Simulation summary

| formula | space group | case | functional | result |
|---|---|---|---|---|
| CuPt2O3 | I4/mmm | on the lattice of CuNi2O3 | PBE | ⟨dNN⟩ 2.036 Å; average nearest-neighbor distance at the 6-coordinate Pt site 2.100 Å |
| ordered WSe₀.₂₅Te₁.₇₅ | Pm, No. 6 | +2.25% [001]/[010] shear strain | PBE+D3(BJ) | ⟨dNN⟩ 2.717 Å; shortest W nearest-neighbour distance 2.631 Å; longest center-to-vertex distance in the W coordination polyhedron 2.878 Å |
| InAl2N3 | P63mc | +2.25% shear strain between [1-100] and [0001] | PBEsol | ⟨dNN⟩ 1.923 Å; shortest N nearest-neighbour distance 1.870 Å; longest center-to-vertex distance in the N coordination polyhedron 2.184 Å |
| Cu₂OSe | P4̄m2, No. 115 | +2.25% [100]/[001] shear strain | PBE | ⟨dNN⟩ 2.101 Å; shortest Se nearest-neighbour distance 2.402 Å; longest center-to-vertex distance in the Se coordination polyhedron 2.412 Å |
| AuBiS₂ | P3m1, No. 156 | constrained to the AuInS₂ lattice | PBE+D3(BJ) | ⟨dNN⟩ 2.567 Å; average nearest-neighbor distance at the 4-coordinate Bi site 2.739 Å |
| Pd₃Cu | Cmmm, No. 65 | (001)-plane biaxial strain: +1.6%, cell clamped out of plane | PBEsol | ⟨dNN⟩ 2.706 Å; shortest Cu nearest-neighbour distance 2.706 Å; longest center-to-vertex distance in the Cu coordination polyhedron 2.735 Å |
| SbInSe₂Te | - | sheet, both in-plane lattice constants changed by +1% | PBEsol | ⟨dNN⟩ 2.844 Å; out-of-plane distance between the outermost atoms 6.541 Å; shortest Sb nearest-neighbour distance 2.801 Å; longest center-to-vertex distance in the Sb coordination polyhedron 2.986 Å |
| CsAuCuBr3 | Ama2 | on the lattice of CsAuCuI3 | PBE | ⟨dNN⟩ 2.659 Å; mean distance between the Br site and its first-shell neighbors 2.790 Å |
| ilmenite CoTiO₃ | - | (101̄0)-plane biaxial strain: +3%, cell clamped out of plane | PBE | ⟨dNN⟩ 1.931 Å; shortest Ti nearest-neighbour distance 1.885 Å; longest center-to-vertex distance in the Ti coordination polyhedron 2.177 Å |
| ordered GaSe₀.₅S₀.₅ | R3m, No. 160 | - | PBE+D3(BJ) | ⟨dNN⟩ 2.419 Å; lattice parameter a 3.696 Å; average nearest-neighbor distance at the 4-coordinate Ga site 2.429 Å |
| HfTa4W2C7 | R3m | +1.5% biaxial strain in the (0001) plane, other dimensions held | r2SCAN | ⟨dNN⟩ 2.241 Å; shortest Hf nearest-neighbour distance 2.302 Å; longest center-to-vertex distance in the Hf coordination polyhedron 2.304 Å |
| Ga₂AlP₃ | I4̄m2, No. 119 | (110)-plane biaxial strain: +2%, cell clamped out of plane | PBEsol | ⟨dNN⟩ 2.390 Å; shortest P nearest-neighbour distance 2.388 Å; longest center-to-vertex distance in the P coordination polyhedron 2.394 Å |